Computed values

Crystal & Space group & Functional & Result \\
\hline
LuCoF6 & R-3 & PBEsol & volume 15 Å³ per atom \\
AlGaCuTi & #47 & HSE06 & energy of formation -0.4 eV per atom \\